DFT results

| compound | symmetry | case | functional | remark | result |
|---|---|---|---|---|---|
| Co$_6$HfZr$_2$Si$_6$ | I4/mmm, tetragonal | Ni-for-Co substitution (site 2 of 2), dopant: Ni, 8.33% | r2SCAN meta-GGA | - | cell parameter a 3.714 Å; lattice constant c 28.80 Å; doped-site bond distance d$_{avg}$, averaged over the 4 nearest neighbours 2.243 Å; atomic volume change ΔΩ/Ω$_0$ 0.246 % |
| Nb$_2$CoNi$_3$ | P6$_3$/mmc, hexagonal | - | DFT (PBEsol) | - | elastic stiffness c13 145.7 GPa; elastic stiffness c33 418.7 GPa; elastic stiffness c44 91.30 GPa; largest on-site spin moment 0.597 μB; ν$_H$ 0.312; longitudinal sound speed in the polycrystalline material 6.277 km/s |
| tetragonal BaTiO3 | P4mm | neutral O vacancy (next to 1 Ti), 30-atom cell | SCAN+rVV10 | doubtful | total magnetization of the cell 1.945 μB |
| HfZrTi$_4$N$_6$ | P3m1, trigonal | neutral N-site vacancy (site 5 of 6), 48-atom cell, μ$_i$ = μ$_i$(pure element) | DFT (PBEsol) | - | energy of formation 2.78 eV |
| Si$_8$C$_7$Ge | Amm2, orthorhombic | neutral C-site vacancy (site 4 of 4), 32-atom cell, μ$_i$ = μ$_i$(pure element) | HSE06 hybrid DFT | doubtful: it includes the strain energy of another functional's geometry | energy of formation 2.61 eV |
| PtFeO$_2$ | R-3m, rhombohedral | (11-20) face, 5.6 Å slab | r2SCAN meta-GGA | - | ⟨d$_{NN}$⟩ 1.937 Å; slab thickness d between the centres of the outermost atoms 4.450 Å; minimum distance between any two atoms 1.879 Å |
| CrMn$_2$Si | Fm-3m, cubic | (110) face, 7.8 Å slab | DFT (PBEsol) | doubtful | workfunction 4.87 eV |
| Mo$_6$CuPt | Pm-3, cubic | - | AM05 | - | volume per atom 14.8 A^3/atom |
| Zr2V3Al | R-3m | neutral V-on-Al antisite, 24-atom cell, from the pure elements | LAK | doubtful: it includes the strain energy of another functional's geometry | energy of formation 0.70 eV |
| MoCo8 | I4/mmm | neutral Mo-on-Co antisite (next to 10 Co and 2 Mo), 27-atom cell, Co-rich | DFT (PBEsol) | - | energy of formation 0.20 eV |
| TiSn$_3$S$_4$Te$_4$ | C2, monoclinic | Nb-for-Sn substitution (next to 2 S and 4 Te), 1-in-6 replacement | DFT (PBEsol) | - | density of states N(E) averaged over approximately E$_F$ ± 0.4 eV 0.383 states/eV per atom |
| Al$_3$B$_2$As$_5$ | Imm2, orthorhombic | (100) face, 3.7 Å slab | PBEsol+D3 | - | E$_{vac}$ − E$_{CBM}$ 3.87 eV |
| Sr$_2$CdPAs | Cmc2$_1$, orthorhombic | - | DFT (PBEsol) | - | volume per atom 27.0 A^3/atom |
| Ti$_5$Ru$_4$Al | P4/mmm, tetragonal | (110) face, 8.7 Å slab | HISS | - | density of states N(E) averaged over approximately E$_F$ ± 0.2 eV 0.515 states/eV per atom |
| Al2S3 | R-3 | Si substituting for Al (site 2 of 3), 1 in 16 | HSE06 hybrid DFT | - | ΔE$_{sub}$ 3.01 eV |
| ZrNb$_2$N$_3$ | R32, rhombohedral | neutral Nb-on-Zr antisite defect, 48-atom host supercell | r2SCAN+D3(BJ)-ATM+SOC | - | density of states N(E) averaged over approximately E$_F$ ± 0.4 eV 0.320 states/eV per atom |